Formula, Functional, Result
Xe (100) on a CuScO₂ (10-10) substrate, r2SCAN+rVV10 with HSE06 band edges, valence-band edge of Xe above that of CuScO₂ -2.36 eV; conduction-band edge of Xe above that of CuScO₂ 0.952 eV
"Pnma SrZnO2(101) on P63/mmc InGaO3(10-12), fit 3", r2SCAN+rVV10 with HSE06 band edges, valence-band edge of SrZnO₂ above that of InGaO₃ 1.34 eV; conduction-band edge of SrZnO₂ above that of InGaO₃ 1.90 eV
R3m RbIO3(11-20) on P-4m2 AlGaAs2(112) [zincblende (110)], r2SCAN+rVV10 with HSE06 band edges, valence-band edge of RbIO₃ above that of AlGaAs₂ -2.85 eV; conduction-band edge of RbIO₃ above that of AlGaAs₂ -1.02 eV
Ta₂O₅ (100) on a MgNb₂O₆ (100) substrate, r2SCAN+rVV10 with HSE06 band edges, valence-band edge of Ta₂O₅ above that of MgNb₂O₆ -0.128 eV; conduction-band edge of Ta₂O₅ above that of MgNb₂O₆ -0.624 eV
"cubic CuI (100) on an InP (100) substrate, coincidence cell 2", r2SCAN+rVV10 with HSE06 band edges, valence-band edge of CuI above that of InP 0.656 eV; conduction-band edge of CuI above that of InP 1.83 eV
K₂O (111) on a PoO₂ (111) substrate, r2SCAN+rVV10 with HSE06 band edges, valence-band edge of K₂O above that of PoO₂ 2.42 eV; conduction-band edge of K₂O above that of PoO₂ 3.47 eV
Cs₂PtCl₆ (110) on a CuInSe₂ (110) substrate, r2SCAN+rVV10 with HSE06 band edges, valence-band edge of Cs₂PtCl₆ above that of CuInSe₂ -2.09 eV; conduction-band edge of Cs₂PtCl₆ above that of CuInSe₂ 0.319 eV
P-3m1 HfS2(0001) on Fm-3m GeTe(111), r2SCAN+rVV10 with HSE06 band edges, valence-band edge of HfS₂ above that of GeTe -1.88 eV; conduction-band edge of HfS₂ above that of GeTe -0.318 eV